Calculated properties

| Crystal | Case | Theory | Remark | Result |
|---|---|---|---|---|
| amorphous Ta2O5 with 4.7 OH per nm² | reaction C2H3O2* + H2O → AcOH + OH* at a full inhibitor layer of acetic acid (bound by AcOH + OH* → C2H3O2* + H2O; 3.9 per nm²), 1.27 nm² cell | r²SCAN+rVV10 | one patch of a glass that a learned potential made; the reference surface relaxed to a lower form; the slab has a lower form | lower bound on the magnitude of the imaginary vibrational frequency at the transition state 199 cm^-1; ZPE(TS) − ZPE(separated reactants) 0.03 eV |
| hydroxylated α-cristobalite SiO2(101) (4.9 OH/nm², single silanols) | etch step (*O)2SiF2 + HBr(g) → (*O)SiBrF2 + *OH (HBr breaking the Si-O back bond; once the site has reacted with 1 HF), A_cell = 1.63 nm² | r²SCAN+rVV10 | so low a frequency is only rough | ν_imag(TS) (lower bound) 163 cm^-1 |
| unpassivated a-InGaZnO4 surface | reaction HfCl3* → HfCl2* + Cl* (further dissociation; following HfCl4 → HfCl3* + Cl*; the grafted Hf is bonded to three O of the surface), A_cell = 1.16 nm² | r²SCAN+rVV10 | one patch of a glass that a learned potential made; other bonds change too; so low a frequency is only rough | lower bound for the imaginary frequency ν‡ at the saddle point 30 cm^-1 |
| hydrogen-terminated Si(001)-2×1 surface | reaction GeH3(g) + H* → GeH4(g) (abstraction by a radical) at a surface Si atom, A_cell = 2.36 nm² | r²SCAN+rVV10 | so low a frequency is only rough | lower bound for the imaginary frequency ν‡ at the saddle point 131 cm^-1 |
| OH/H-terminated Si0.5Ge0.5(100) (OH on Si and H on Ge in each dimer, alternating sides of the row) | etch step (*Ge)(*GeH)(*Si)Si(OH) + HCl(g) → (*Ge)(*GeH)(*Si)SiCl + H2O(g) (HCl replacing OH), Si site with initial bond lengths Si–O 1.66 Å, Si–Si 2.36 Å, Si–Ge 2.40 and 2.47 Å, cleavage of the 1.66 Å bond, 1.22 nm² surface cell | r²SCAN+rVV10 | one random arrangement of the alloy; so low a frequency is only rough | ν_imag(TS) (lower bound) 131 cm^-1 |
| native oxide of tungsten, modeled as amorphous WO3 with 4.1 OH per nm² | reaction MoCp2H2 → MoH(C5H5)2* + H* (MoCp2H2 = bis(cyclopentadienyl)dihydridomolybdenum), in-plane cell area 1.46 nm² | r²SCAN+rVV10 | an unconfirmed saddle; one patch of a glass that a learned potential made | lower bound on the magnitude of the imaginary vibrational frequency at the transition state 332 cm^-1 |
| 4H-SiC(0001), with one OH on each top Si atom | reaction O-H* + MoO2Cl2 → O-MoOCl2(OH)*, 0.98 nm² cell | r²SCAN+rVV10 | an unconfirmed saddle; on the hexagonally stacked one of this polytype's two terraces | lower bound on the magnitude of the imaginary vibrational frequency at the transition state 1033 cm^-1 |
| a-Si3N4 with an areal density of 4.3 per nm² for NH2 and 4.3 per nm² for NH | reaction NH2* + Hacac → acac* + NH3 (Hacac = acetylacetone (enol)), in-plane cell area 1.16 nm² | r²SCAN+rVV10 | one patch of a glass that a learned potential made; the slab has a lower form | lower bound on the magnitude of the imaginary vibrational frequency at the transition state 111 cm^-1; ZPE(TS) − ZPE(separated reactants) 0.07 eV |
| adsorbate-free InP(110) | reaction SiH4(g) → SiH3* + H* (dissociative adsorption; SiH3 goes to the P atom and H to the In atom) at two top atoms that surface each other across a trough (bare In and bare P), A_cell = 1.47 nm² | r²SCAN+rVV10 | so low a frequency is only rough | lower bound for the imaginary frequency ν‡ at the saddle point 141 cm^-1 |
| H-covered Ge(001)-2×1 | reaction Si3H8(g) + H* → SiH3* + Si2H6(g) (exchange with a surface group; the molecule's Si atom gives one of its own H atoms to the leaving group, and takes the surface's) at a surface Ge atom, in-plane supercell area 2.56 nm² | r²SCAN+rVV10 | - | lower bound on the imaginary vibrational wavenumber of the transition state 72 cm^-1 |
| adsorbate-free GaN(10-10) | etch step PF3(g) → F (on 1 Ga) + PF2 (on 1 Ga and 1 N) (PF3 breaking its P-F bond), A_cell = 0.99 nm² | r²SCAN+rVV10 | the saddle covers only a later part of the step; so low a frequency is only rough | ν_imag(TS) (lower bound) 66 cm^-1 |
| hydroxylated β-Ga2O3(010), with 5.8 terminal OH and 5.8 bridging OH per nm² | etch step *Ga + *OH + HF(g) → *Ga-F + H2O(g) (HF turning OH into H2O), A_cell = 1.37 nm² | r²SCAN+rVV10 | so low a frequency is only rough | ν_imag(TS) (lower bound) 143 cm^-1 |